Simulation summary

the MgYCuP$_2$(11$\bar{2}$0) surface [P3m1, #156] (film thickness 4.0 Å) was studied in WC, where its calculated E$_{gap}$ equals 1.35 eV.